crystal & space group & theory & permittivity at 633 nm (ε1) & permittivity at 633 nm (ε2) \\
\hline
Pd$_{3}$Au & I4/mmm & r2SCAN & -13 & 18 \\